bare MgO(100) surface, surface Mg atom (bonded to 5 O, and to O of the adsorbate; 0.1 Å above the adsorbate-free surface's top heavy atom) beside intact adsorbed EtOH, adsorbate coverage of 0.71 per nm² by r²SCAN+rVV10 → minimum Mg–O bond length 2.07 angstrom, longest Mg–O bond length 2.19 angstrom, Mg–O bond length to the adsorbate 2.18 angstrom